CoCN2 (cobalt cyanamide) (No. 194), neutral cobalt vacancy (VCo), 32-atom supercell
functional: r²SCAN
mean radial displacement of the defect's first coordination shell (positive outward): 0.149 angstrom
maximum change in position of a host atom: 0.154 angstrom

Hf2NbO8Ta (No. 35), neutral hafnium vacancy (VHf) (site 2 of 2), 24-atom supercell
functional: r²SCAN
mean radial displacement of the defect's first coordination shell (positive outward): 0.162 angstrom
maximum change in position of a host atom: 0.246 angstrom

HgZn4S3Se2 (Imm2), neutral Zn vacancy (site 4 of 4), 30-atom cell
functional: r²SCAN
mean radial displacement of the defect's first coordination shell (positive outward): -0.045 angstrom
maximum change in position of a host atom: 0.117 angstrom

Mg3Ag2Ga4Al2 (P-3m1), neutral Mg vacancy (13-fold site), 44-atom cell
functional: r²SCAN
mean radial displacement of the defect's first coordination shell (positive outward): -0.185 angstrom
maximum change in position of a host atom: 0.975 angstrom

Cd5HgS4Se2 (No. 156), neutral cadmium vacancy (VCd) (site 4 of 5), 36-atom supercell
functional: r²SCAN
mean radial displacement of the defect's first coordination shell (positive outward): -0.021 angstrom
maximum change in position of a host atom: 0.128 angstrom

FeMn2Ni8Pd (No. 38), neutral iron-on-nickel antisite (FeNi) (site 5 of 5), 24-atom supercell
functional: r²SCAN
mean radial displacement of the defect's first coordination shell (positive outward): 0.014 angstrom
maximum change in position of a host atom: 0.087 angstrom

cordierite (Al4Mg2O18Si5), neutral aluminum-on-magnesium antisite (AlMg), 58-atom supercell
functional: r²SCAN
mean radial displacement of the defect's first coordination shell (positive outward): -0.142 angstrom
maximum change in position of a host atom: 0.167 angstrom

Fr2PtTe2 (No. 71), neutral platinum vacancy (VPt), 35-atom supercell
functional: r²SCAN
mean radial displacement of the defect's first coordination shell (positive outward): 0.054 angstrom
maximum change in position of a host atom: 0.212 angstrom

HfNbZn2 (No. 123), neutral zinc vacancy (VZn), 32-atom supercell
functional: r²SCAN
mean radial displacement of the defect's first coordination shell (positive outward): -0.013 angstrom
maximum change in position of a host atom: 0.099 angstrom

In7P2As4Sb (P1), neutral As vacancy (site 3 of 4), 42-atom cell
functional: r²SCAN
mean radial displacement of the defect's first coordination shell (positive outward): -0.361 angstrom
maximum change in position of a host atom: 0.457 angstrom

AsIn6NP4 (No. 156), neutral phosphorus vacancy (VP) (site 1 of 4), 36-atom supercell
functional: r²SCAN
mean radial displacement of the defect's first coordination shell (positive outward): -0.168 angstrom
maximum change in position of a host atom: 0.276 angstrom

Cs2Pb2Se4Sr (No. 12), neutral selenium-on-lead antisite (SePb), 27-atom supercell
functional: r²SCAN
mean radial displacement of the defect's first coordination shell (positive outward): 0.023 angstrom
maximum change in position of a host atom: 0.348 angstrom

Ag8P (No. 139), neutral silver vacancy (VAg) (next to 11 Ag and 1 P), 27-atom supercell
functional: r²SCAN
mean radial displacement of the defect's first coordination shell (positive outward): -0.054 angstrom
maximum change in position of a host atom: 0.235 angstrom

AgGeO5Ta (No. 15), neutral silver vacancy (VAg), 32-atom supercell
functional: r²SCAN
mean radial displacement of the defect's first coordination shell (positive outward): 0.076 angstrom
maximum change in position of a host atom: 0.219 angstrom

Cu4InTi3 (No. 123), neutral indium vacancy (VIn), 32-atom supercell
functional: r²SCAN
mean radial displacement of the defect's first coordination shell (positive outward): -0.151 angstrom
maximum change in position of a host atom: 0.270 angstrom

NiAuIn4 (P4/mmm), neutral In vacancy, 24-atom cell
functional: r²SCAN
mean radial displacement of the defect's first coordination shell (positive outward): -0.049 angstrom
maximum change in position of a host atom: 0.358 angstrom

In5AlN6 (P3m1), neutral Al-on-In antisite (site 2 of 5), 36-atom cell
functional: r²SCAN
mean radial displacement of the defect's first coordination shell (positive outward): -0.217 angstrom
maximum change in position of a host atom: 0.246 angstrom

Cs2Se4Sn2Sr (No. 12), neutral selenium vacancy (VSe) (3-fold site), 27-atom supercell
functional: HSE
mean radial displacement of the defect's first coordination shell (positive outward): -0.059 angstrom
maximum change in position of a host atom: 0.156 angstrom

Ba2SrCa (P4mm), neutral Ba-on-Ca antisite, 32-atom cell
functional: r²SCAN
mean radial displacement of the defect's first coordination shell (positive outward): 0.050 angstrom
maximum change in position of a host atom: 0.091 angstrom

Li2N2Ti (No. 164), neutral titanium vacancy (VTi), 45-atom supercell
functional: r²SCAN
mean radial displacement of the defect's first coordination shell (positive outward): 0.129 angstrom
maximum change in position of a host atom: 0.150 angstrom

TiTaGe (I4/mmm), neutral Ta vacancy, 30-atom cell
functional: r²SCAN
mean radial displacement of the defect's first coordination shell (positive outward): -0.070 angstrom
maximum change in position of a host atom: 0.258 angstrom

Al2LaPd2 (No. 129), neutral lanthanum-on-aluminum antisite (LaAl) (4-fold site), 30-atom supercell
functional: r²SCAN
mean radial displacement of the defect's first coordination shell (positive outward): 0.202 angstrom
maximum change in position of a host atom: 0.222 angstrom

AlAs2Ti6 (No. 157), neutral titanium vacancy (VTi) (11-fold site), 27-atom supercell
functional: r²SCAN
remark: doubtful: a label or description may not fit the structure that was computed
mean radial displacement of the defect's first coordination shell (positive outward): -0.235 angstrom
maximum change in position of a host atom: 2.582 angstrom

Ag3In4SnSr2 (No. 115), neutral tin-on-indium antisite (SnIn) (site 1 of 3), 30-atom supercell
functional: r²SCAN
mean radial displacement of the defect's first coordination shell (positive outward): 0.004 angstrom
maximum change in position of a host atom: 0.025 angstrom